First-principles data

Crystal, Space group, System, Functional, Remark, Result
ScCo2In, "P4/mmm, No. 123", -, HISS, -, density of states within about 0.4 eV of the Fermi energy 0.210 states/eV per atom
TiCu2Sb, "P4/mmm, No. 123", "Sb-site Ge, 1 out of 8", r2SCAN, -, density of states within about 0.4 eV of the Fermi energy 0.453 states/eV per atom
In5N2PAs2, Imm2, "neutral In vacancy (next to 2 As and 2 P), 30-atom cell", r2SCAN+D3(BJ), -, density of states within about 0.4 eV of the Fermi energy 0.269 states/eV per atom
YZnNiGe2, "I-4m2, No. 119", "Y-site Zr, 1 out of 5", r2SCAN+SOC, -, density of states within about 0.4 eV of the Fermi energy 0.235 states/eV per atom
TaCr2, "Fd-3m, No. 227", "Cr-site Ru, 1 out of 16", optB86b-vdW, -, density of states within about 0.4 eV of the Fermi energy 1.153 states/eV per atom
Fe6CoPt2Ni, P4mm, "Cu substituting for Fe (next to 4 Fe and 8 Pt), 8.33% Cu", LDA, -, density of states within about 0.4 eV of the Fermi energy 1.068 states/eV per atom; degree of spin polarisation around EF -30.16 %; total magnetization of the cell 34.25 μB; largest local magnetic moment (spin contribution) 2.984 μB
Ta3WCr8, P3m1, "V substituting for Cr (site 2 of 4), 1 in 24", r2SCAN, -, density of states within about 0.4 eV of the Fermi energy 0.996 states/eV per atom
MnFeSi2, "P4/mmm, No. 123", "neutral Fe-site vacancy, cell size N_atoms = 32", r2SCAN, "doubtful: the cells may be in different spin or electronic states, so their differences needn't come from the stated change", density of states within about 0.4 eV of the Fermi energy 0.527 states/eV per atom; total magnetization of the cell 5.741 μB
Pt2Al3, P-3m1, "In substituting for Pt, 3.57% In", HSE06, -, density of states within about 0.4 eV of the Fermi energy 0.128 states/eV per atom
ScU3Co6Ge2, "P3m1, No. 156", -, PBEsol, -, density of states within about 0.4 eV of the Fermi energy 1.282 states/eV per atom; degree of spin polarisation around EF 11.81 %; largest local magnetic moment (spin contribution) 0.695 μB; alloy formation enthalpy from the P63/mmc parent compounds U2Co3Ge and Sc2Co3Ge 23.11 meV atom⁻¹
Co4NiCu, "R3, No. 146", "neutral C interstitial, cell size N_atoms = 24", HSE06, "doubtful: the cells may be in different spin or electronic states, so their differences needn't come from the stated change", density of states within about 0.4 eV of the Fermi energy 0.235 states/eV per atom; degree of spin polarisation around EF -17.31 %; total magnetization of the cell 34.03 μB; largest local magnetic moment (spin contribution) 2.156 μB
HfTiN2, R-3m, "neutral Hf-on-Ti antisite, 28-atom cell", PBEsol, -, density of states within about 0.4 eV of the Fermi energy 0.375 states/eV per atom
Y2Zn2In, "P4/mbm, No. 127", "Y-site Lu, 1 out of 12", r2SCAN, -, density of states within about 0.4 eV of the Fermi energy 0.654 states/eV per atom
MgVF6, R-3, "neutral F interstitial, 32-atom cell", HSE06, -, density of states within about 0.4 eV of the Fermi energy 0.000 states/eV per atom; total magnetization of the cell 3 μB; largest local magnetic moment (spin contribution) 0.836 μB
YSc7, "Fm-3m, No. 225", -, HSE06, -, density of states within about 0.4 eV of the Fermi energy 1.418 states/eV per atom
La2MnIr3, "R-3m, No. 166", -, HSE06, -, density of states within about 0.4 eV of the Fermi energy 0.486 states/eV per atom; degree of spin polarisation around EF 4.50 %; largest local magnetic moment (spin contribution) 4.163 μB
Mg2Au4AgZn, "P4/mmm, No. 123", "neutral N interstitial, cell size N_atoms = 32", HSE12s, -, density of states within about 0.4 eV of the Fermi energy 0.218 states/eV per atom
MgLa2Si2, "P4/mbm, No. 127", "La-site Ce, 1 out of 12", r2SCAN, -, density of states within about 0.4 eV of the Fermi energy 0.456 states/eV per atom; degree of spin polarisation around EF 19.42 %; total magnetization of the cell 0.557 μB; largest local magnetic moment (spin contribution) 0.741 μB
HfZr3N2, "P-3m1, No. 164", "neutral Zr self-interstitial, cell size N_atoms = 36", HSE06, -, density of states within about 0.4 eV of the Fermi energy 0.445 states/eV per atom
BaLaAu2Zn2, "P-3m1, No. 164", -, OFR2, -, density of states within about 0.4 eV of the Fermi energy 0.745 states/eV per atom
VSiC2, "P3m1, No. 156", "neutral C-site vacancy (site 4 of 6), cell size N_atoms = 48", r2SCAN-L, -, density of states within about 0.4 eV of the Fermi energy 0.425 states/eV per atom
YCuIn, "P31m, No. 157", "Cu-site Zn (next to 3 In and 6 Y), 1 out of 9", PBEsol, -, density of states within about 0.4 eV of the Fermi energy 0.513 states/eV per atom
LaAu7Zn5, C2, "Pt substituting for Au (next to 9 Au, 1 La and 4 Zn), 1 in 14", PBEsol, -, density of states within about 0.4 eV of the Fermi energy 0.344 states/eV per atom
Rh8Pd, "I4/mmm, No. 139", "neutral B interstitial, cell size N_atoms = 27", r2SCAN-L, -, density of states within about 0.4 eV of the Fermi energy 1.468 states/eV per atom
Hf3ZrTiN5, "R3m, No. 160", "N-site B (site 2 of 5), 1 out of 20", r2SCAN, -, density of states within about 0.4 eV of the Fermi energy 0.316 states/eV per atom
NbV2W3Mo6, "Cmmm, No. 65", -, r2SCAN+SOC, -, density of states within about 0.4 eV of the Fermi energy 0.526 states/eV per atom
Ti7VCN7, "R3m, No. 160", "N-site As (site 5 of 7), 14.3% As substitution", PBEsol, -, density of states within about 0.4 eV of the Fermi energy 0.501 states/eV per atom
Sc4IrAu2In, "C2/m, No. 12", -, vdW-DF2, -, density of states within about 0.4 eV of the Fermi energy 0.714 states/eV per atom
Hf2Ni12Si7, P-3, "Ga substituting for Si (6-fold site), 1 in 14", r2SCAN, "doubtful: the average over energy may be far from the value at the Fermi level itself, and can even change the other way", density of states within about 0.4 eV of the Fermi energy 0.465 states/eV per atom
YbPd2Si2, "I4/mmm, No. 139", "neutral H interstitial, cell size N_atoms = 25", MS-B86bl, -, density of states within about 0.4 eV of the Fermi energy 0.475 states/eV per atom
Au2Zn2In, "I4/mmm, No. 139", -, HSEsol, -, density of states within about 0.4 eV of the Fermi energy 0.278 states/eV per atom
VSb3Se8, R-3m, -, r2SCAN, -, density of states within about 0.4 eV of the Fermi energy 0.302 states/eV per atom; degree of spin polarisation around EF 10.22 %; largest local magnetic moment (spin contribution) 1.828 μB